compound; symmetry; system; functional; remark; result
the gas-phase dissociation NiCl2(AsH3) → NiCl2 + AsH3; -; -; CCSD(T)//ωB97X-D3(BJ); not checked against measurements; bond strength (BDE, 0 K) 0.63 eV
single Si adatom on the Pd/Si-terminated surface of the Fe2P-type Pd2Si(0001) slab; -; bulk-truncated surface, most stable termination; DFT-r2SCAN; "not checked against measurements; the crystal distorts easily, so it may depend on the cell"; magnitude of the imaginary frequency at the transition state 3.0 THz
one Cr atom on a freestanding ML h-BN membrane with a double-vacancy (DV) defect; -; -; rev-vdW-DF2 on r2SCAN+rVV10 geometries; "not checked against measurements; leaving the opening costs more"; through-plane migration barrier across the sheet from the landing site 0.16 eV
Si3Ge (P-4m2) with B on 0.694% of the Si sites (2.5×10²⁰ cm⁻³); -; ordered alloy, periodic array of neutral dopants, site beside 4 Si, at the undoped r2SCAN lattice, site symmetry -42m, no spin-orbit coupling; LAK on r2SCAN geometries; "not checked against measurements; another form is close in energy, and other methods may prefer it"; rms hole–impurity matrix element times supercell volume at momentum transfer 0.40 Å⁻¹, 0.08 eV from the band edge 98 eV Å³
clean (110) surface of tungsten; -; "reaction nPrCOOH → C4H7O* + O* + H* (in which further bonds part too; nPrCOOH = butanoic acid), supercell area of 1.13 nm²"; optB88-vdW//r2SCAN+rVV10; "not checked against measurements; other bonds change too"; reaction energy to the adsorbed products relative to the separated reactants (annealed surface) -4.55 eV
α-Al2O3 (surface orientation (0001), no adsorbates); -; ordered monolayer of the phosphonic acid C12H24F3O3P (R-PO(OH)2 → RPO3H* + H*, R = 12,12,12-trifluorododecyl, H* on a surface anion), 3-molecule cell, 3.83 molecules/nm²; rev-vdW-DF2; "not checked against measurements; includes a rearrangement of the surface"; "ΔE_rxn per molecule (vs uncoated surface + gas, negative if favourable) -4.40 eV; area-normalised energy of reaction between the uncoated substrate and the vapour (negative when exothermic) -16.9 eV/nm²"
a-InGaO (In:Ga = 2:1); -; "In atom (bonded to 5 O; 3.92 Å from the defect) at an O vacancy holding one H (charge +1; as H on metal; the missing O was bonded to 2 In and 1 Ga; nearest metals In at 2.0 Å, In at 2.1 Å, Ga at 2.8 Å, In at 3.1 Å and Ga at 3.2 Å)"; LAK on r2SCAN geometries; "such values missed their lab check, which had only other elements; a learned potential made the glass; includes a lasting rearrangement of the glass; the sign means little, as η is near 1"; QCC C_Q for In-115 296 MHz
C adatom overlayer on Al/Ni-terminated NiAl(110); -; A = 0.94 nm²; r2SCAN+rVV10//rev-vdW-DF2; not checked against measurements; "E_f per adsorbate at 1.1 nm⁻² (average, referenced to CH4(g) and H2(g)) 2.08 eV; E_f per adsorbate at 4.3 nm⁻² (average, referenced to CH4(g) and H2(g)) 2.48 eV"
SiO2 (amorphous, dried, strained and exposed Si, free OH: 1.4/nm²); -; S atom (bonded to H and C, and to Si of the surface) of intact adsorbed HexSH, surface concentration Γ = 0.69 nm⁻²; HSE06 ΔSCF on r2SCAN+rVV10 geometries; "its lab check passed, but had no case like this; one small patch, and a learned potential made the glass; the surface is metastable, as it has a lower form"; binding energy E_b of the sulfur 2p3/2 level with respect to the vacuum level of the surface without adsorbates (calibrated to one measured line) 170.83 eV
4H-SiC; P63mc; interstitial B, net spin 1 μB at charge +2 and 0 μB at charge +1; DD-r2SCAN; such values missed their lab check; "emission bandwidth at 0 K for electron capture by a center of charge +2 0.39 eV; emission FWHM at 0 K for hole capture in charge state +1 0.53 eV"
step H2* + O* → OH* + H* on Ru(0001) with a preadsorbed O coverage of 7.9 nm⁻²; -; A = 1.02 nm²; rev-vdW-DF2; -; "d_TS(H–H) of the breaking bond 0.97 angstrom; transition-state H–O distance for the bond being formed 1.38 angstrom; magnitude of the TS imaginary frequency with the slab atoms held fixed 1190 cm-1; net Bader charge of the adsorbate at the transition state -0.70 e; ZPVE correction to the forward barrier height -0.06 eV"
layered hexagonal AlN doped with 4.17 cat% B, held flat; -; ε_xx = ε_yy = -2% referred to the wurtzite phase's (0001) plane, one SQS realization, Al46B2N48; r2SCAN+rVV10; -; "average Bader charge of Al 2.52 e; average Bader charge of B 2.32 e; average Bader charge of N -2.52 e"
gas-phase reaction CrO2Et2 → CrO2HEt + C2H4; -; -; ωB97M(2)//PBE0-D3(BJ); not checked against measurements; reaction enthalpy change, ΔH_rxn (298 K) 113.4 kJ mol⁻¹
Ni3CdN; Pm-3m; r²SCAN geometry; HSE06 + Boltzmann transport with a constant mean free path; "the same calculation in r2SCAN missed its lab check; the mean Hall coefficient's sign depends on the scattering that is assumed"; 295 K ordinary Hall coeff. (low field, − for electrons, + for holes) 1.21 ×10⁻¹⁰ m³/C
zinc blende GaN with Mg on 12.5% of the cation sites and compensating vacancies on 4.17% of the N sites; -; stress-free, one quasi-random Ga42Mg6N46 cell; DFT-PBEsol; not checked against measurements; lattice parameter a 4.542 angstrom
elementary step Ni(PF3)4* → Ni(PF3)3* + PF3* on Ni-terminated δ-phase Ni2Si(100) (b < a < c setting); -; -; r2SCAN+rVV10//rev-vdW-DF2; "the same calculation in rev-vdW-DF2 missed its lab check; the barrier may be too low, as DFT didn't follow the whole path; no saddle, as the path falls straight to the products; a reactant or product has no intact minimum; the top lies below the separated reactants or products"; "peak energy of the proposed reaction pathway with respect to the adsorbed reactant -0.13 eV; energy of the highest point on the proposed path relative to the gas-phase reactant -0.96 eV"
(10-14) facet of MgCl2; -; reaction Mg(CH3CN)* + 2 Cl* → Mg vacancy + MgCl2(CH3CN)(g) at a top Mg atom (originally bonded to 5 Cl), cell area 1.56 nm²; RPBE//r2SCAN+rVV10; not checked against measurements; desorption energy (E_des) of the etch product 1.57 eV
Co; Fm-3m; F_i, ferromagnetic, p(F2) = 1 bar, assuming no compound formation; PBEsol on rescaled RPBE geometries; not checked against measurements; "log10 of the fluorine solubility (atoms per host atom) at 100 °C -24.9; log10 of the fluorine solubility (atoms per host atom) at 400 °C -15.6; log10 of the fluorine solubility (atoms per host atom) at 800 °C -11.2"
zinc-blende ZnTe; -; Cr_i; r2SCAN+rVV10 with HSE06 band edges; "a lower state may be missing; the guest may have taken a host atom's site"; "E_ZPL (hole capture, initial charge 0) 1.68 eV; Franck-Condon shift d_FC for capture of a hole by a center of charge 0 1.07 eV; emission FWHM at 300 K for hole capture in charge state 0 0.56 eV"
reaction Mo(N(CH3)2)3(NH3)* → Mo(N(CH3)2)2(NH3)* + N(CH3)2* on Mo/N-terminated β-Mo2N(001); -; -; r2SCAN+rVV10//rev-vdW-DF2; this method puts whole depositions too far uphill; reaction energy relative to isolated adsorbed species, without coadsorbate interactions -0.91 eV
amorphous InGaZnO4 of low density (5.53 g/cm³); -; "In atom (bonded to 5 O; 2.74 Å from the defect) at an O vacancy holding two H (charge +2; as one H on metal and a hydroxyl; the missing O was bonded to 2 In and 1 Zn; nearest metals In at 2.1 Å, In at 2.1 Å, Zn at 2.6 Å, Zn at 3.6 Å and Zn at 3.6 Å)"; DFT-r2SCAN; "such values missed their lab check, which had only other elements; a learned potential made the glass; the sign means little, as η is near 1"; "QCC C_Q for In-115 140 MHz; electric-field-gradient (EFG) asymmetry η 0.91"
the reaction cyclo[CCHCHCHCH]* → cyclo[CCCHCHCH]* + H* on Al/Co-terminated CoAl(110); -; -; harmonic transition-state theory on RPBE//rev-vdW-DF2; -; "200 °C forward rate constant, log10(k/s⁻¹) 11.1; 300 °C forward rate constant, log10(k/s⁻¹) 11.5; 400 °C forward rate constant, log10(k/s⁻¹) 11.8; log10 of the backward rate constant in site⁻¹ s⁻¹ at 300 °C and unit coverages 5.2"
second transition state in the aqueous cleavage of the Si-O bond of Si(OH)-O at a corner of the cage Si4O6, whose other corners bear H (a cluster model of SiO2) by F⁻; -; "3 further explicit waters, etchant at 1 mol/L, associative path; at this point: Si-O breaks"; B3LYP-D4/C-PCM; -; "length of the Si–O bond to the leaving group 2.206 angstrom; imag. freq. (abs. value) 168 cm-1"
amorphous Si3N4 with 4.3 NH2 and 4.3 NH per nm²; -; "bis(tert-butylimido)bis(dimethylamido)molybdenum adsorbed on a full inhibitor layer of acetylacetone (enol) (bound by Hacac + NH2* → C5H7O2* + NH3; 3.4 per nm²), 1.16 nm² cell"; optB88-vdW//r2SCAN+rVV10; "not checked against measurements; crowded by its periodic images; one patch of a glass that a learned potential made; the slab has a lower form"; molecular E_ads, negative for exothermic adsorption -1.19 eV